Computed values

| compound | symmetry | system | theory | remark | result |
|---|---|---|---|---|---|
| orthorhombic ordered Sn₀.₆Si₀.₂Ge₀.₂ | Imma | - | DFT (PBEsol) | - | density of states within about 0.4 eV of the Fermi level 0.134 states/eV per atom; shear modulus (Hill average) 27.01 GPa; Young's modulus (Hill average) 69.08 GPa; highest zone-centre vibration of the computed cell 326.1 cm⁻¹; energy of mixing from Sn3Si2 and Sn3Ge2 in the Imma structure 4.262 meV/atom; Poisson's ratio (Hill average) 0.279 |
| tetragonal ordered Zr₀.₆Ti₀.₄N | I4/mmm | (110) slab, t_film = 8.9 Å | r2SCAN+D3(BJ)-ATM | - | calculated band gap 0.00 eV |
| tetragonal VAu₃ | I4/mmm | Au-site Ag (site 1 of 2), 1 in every 24 substituted | SevenNet-l3i5 (machine-learned potential) | doubtful: it relaxed to a cell whose proportions differ from the given one's by over 8% | substitution energy 0.09 eV |
| orthorhombic Ga₅NAs₄ | Imm2 | - | PET-OMAD-S (machine-learned potential) | without LO-TO splitting | top optical phonon 548 cm-1 |
| orthorhombic Ti₆CrMn₃Ir₂ | Amm2 | - | HSE06 hybrid DFT | - | net moment 0.23 μB/atom |
| Nb4V2C3 | - | (10-10) film, about 9 Å thick ({11-20} on the underlying hexagonal axes), with Ta for the outermost Nb | HSE06 hybrid DFT | doubtful | work function 3.40 eV |
| MnRuIrGe | F-43m | (110) surface, 6.3 Å film | r2SCAN+rVV10 | - | surface energy 2.20 J/m2 |
| TlSe-type In₀.₅Ga₀.₅Te | - | (100) slab, t_film = 12.4 Å | TM | doubtful: it includes the strain energy of another functional's geometry | surface energy 0.27 J/m2 |
| Y3IrRhPtZn3 | P3 | neutral Rh interstitial, 27-atom cell, from the pure elements | MS1 | doubtful: it includes the strain energy of another functional's geometry | defect formation energy 1.52 eV |
| tetragonal ScZrRuIn | P4mm | - | DFT (PBEsol) | - | calculated gap between filled and empty levels 0.000 eV |
| rhombohedral Ca₂SnBiO₆ | R3 | neutral Sn-on-Ca antisite defect (site 1 of 2), supercell size: 30 atoms, reference: pure elements | HSE06 hybrid DFT | doubtful: it includes the strain energy of another functional's geometry | defect formation energy 1.06 eV |
| trigonal TiMn₂O₆ | P-31m | - | DFT (PBEsol) | not the ground state | energy of formation -2.20 eV/atom |
| monoclinic Zr₃Ir₂NiZn₂Ga | Cm | neutral Ga-on-Ir antisite defect, supercell size: 27 atoms, reference: pure elements | DFT (PBEsol) | - | defect formation energy 0.62 eV |
| CaCu2Ge | P63/mmc | (10-10) surface, 3.6 Å film | r2SCAN+SOC | doubtful: it includes the strain energy of another functional's geometry | surface energy 1.34 J/m2 |
| cubic TiTaWMo | F-43m | Mo-site Mn, 1 in every 8 substituted | DFT (PBEsol) | - | substitution energy -0.02 eV |
| trigonal Mo₂V₂S₇Se | P3m1 | Mo-site Cr (site 1 of 2), 1 in every 6 substituted | DFT-LDA | - | density of states within about 0.4 eV of the Fermi level 0.429 states/eV per atom; net spin moment of the cell 0.000 μB; largest spin moment on one atom 0.000 μB |
| In2BiTe | Cmcm | (110) surface, 9.1 Å film | r2SCAN+SOC | - | work function 4.36 eV |
| triclinic Ca₄LaY₃Te₇S | P1 | dopants close together | mBEEF | - | density of states within about 0.4 eV of the Fermi level 0.423 states/eV per atom |
| TaZn3 | P63/mmc | (0001) surface, 6.7 Å film | optB86b-vdW | - | density of states within about 0.2 eV of the Fermi level 0.966 states/eV per atom |
| ZrNbSb | Pnma | neutral Sb vacancy, 24-atom cell, from the pure elements | SOGGA11 | doubtful: it includes the strain energy of another functional's geometry | defect formation energy 3.60 eV |
| V2RhPt3 | Pmm2 | (110) surface, 6.6 Å film | HSE06 hybrid DFT | - | calculated band gap 0.00 eV |
| orthorhombic Ni₈InSn₂ | Immm | (001) slab, t_film = 16.4 Å | DFT-LDA | - | work function 4.93 eV |
| MgHN | Ama2 | (110) surface, 7.0 Å film | HISS | doubtful: it includes the strain energy of another functional's geometry | surface energy 1.06 J/m2 |
| Ca3Mg4 | I4/mmm | - | MEAM (force field) | doubtful: it relaxed to a cell whose proportions differ from the given one's by over 8% | bulk modulus 29 GPa |